Computed values

At the r²SCAN ΔSCF on r²SCAN+rVV10 geometries level, a surface Hf atom (bonded to 6 O, and to Co of the adsorbate; 1.6 Å below the adsorbate-free surface's top heavy atom) beside intact adsorbed CoCp(CO)2 on hydroxylated m-HfO$_{2}$(-111) slab with 2.3 singly coordinated and 2.3 bridge-bonded OH groups per nm² of surface (adsorbed at a surface density of 0.76 × 10¹⁴ per cm²) (remark: its lab check passed, but had no case like this; a bond of the surface opens; less sure, as electrons probably drifted into a level that the hole pulls down; less sure for a transition metal in a compound) shows a XPS chemical shift of Hf 4f7/2 from the substrate component of 0.03 eV and a final-state component of the Hf 4f7/2 CLS (referenced to the substrate line) of -0.22 eV.